First-principles data

LAK run on scheelite-type calcium molybdate (remark: doubtful: it includes the strain energy of another functional's geometry) finished: formation energy from the elements = -2.88 eV atom⁻¹; vs observed: formation enthalpy -1544.6 kJ/mol, or -2.6681 eV/atom (298 K)